When SrGa3 (R-3m) is calculated with GGA-PBEsol, the elastic modulus C13 is 30.88 GPa, the elastic modulus C33 is 56.65 GPa, the elastic modulus C44 is 33.32 GPa, the Drude plasma energy ħω_p averaged over directions is 4.996 eV, the free-carrier plasma energy in the ab plane is 5.284 eV and the c-axis Drude plasma frequency is 4.365 eV.